According to PBEsol, Ca4SnTe5 [I4/mmm] has a calculated min. direct gap of 0.652 eV.